Calculated properties

rhombohedral AgCr2Se4 (R-3m) by hybrid DFT (HSE06) => calculated band gap 0.00 eV